Al5Co in P-3m1, #164 / r2SCAN / calculated E_g: 0.00 eV